PET-OMat-S (machine-learned potential) predicts that a (100)-oriented surface of Cu1 Ni1 (No. 12) (16.2-Å-thick slab) has a surface energy of 1.76 J/m2. revPBE gives a (110)-oriented surface of Al2 Ni1 Rh1 (No. 123) (4.2-Å-thick slab) (remark: doubtful: it includes the strain energy of another functional's geometry) a surface energy of 1.75 J/m2. DFT-r2SCAN predicts that a (010)-oriented surface of ordered Ga0.5Al0.5As0.5Sb0.5 (No. 8) (4.2-Å-thick slab) (remark: doubtful: it includes the strain energy of another functional's geometry) has a surface energy of 0.50 J/m2. PET-OMAD-S (machine-learned potential) gives a (11-20)-oriented surface of ordered Mg0.25Cd0.25Zn0.5S (No. 156) (7.8-Å-thick slab) a surface energy of 0.43 J/m2. optB88-vdW predicts that a (11-20)-oriented surface of C2 Nb1 Zr1 (No. 166) (6.4-Å-thick slab) (remark: doubtful: it includes the strain energy of another functional's geometry) has a surface energy of 3.32 J/m2. DFT-PBEsol gives a (100)-oriented surface of Ba1 Bi1 Sr1 (No. 44) (5.1-Å-thick slab) a surface energy of 0.35 J/m2. DFT-PBEsol gives the (10-10) surface of TaSiC2 (P63mc) (13.9 Å film) (remark: doubtful: it includes the strain energy of another functional's geometry) a surface energy of 1.87 J/m2. PET-OMAD-S (machine-learned potential) gives the (11-20) surface of CaZn2P2 (P-3m1) (6.0 Å film) a surface energy of 0.89 J/m2. SevenNet-0 (machine-learned potential) predicts that the (110) surface of LiCoO2 (P4/mmm) (6.3 Å film) has a surface energy of 0.29 J/m2. DFT-PBE gives the (100) surface of In5As3Sb2 (Imm2) (6.8 Å film) a surface energy of 0.42 J/m2. DFT (LDA) gives a (111)-oriented surface of NiSi2 (nickel disilicide) (No. 225) (6.2-Å-thick slab) a surface energy of 1.32 J/m2. DFT-PBE gives a (010)-oriented surface of ordered Ga0.5Al0.5N (No. 8) (4.8-Å-thick slab) a surface energy of 2.01 J/m2.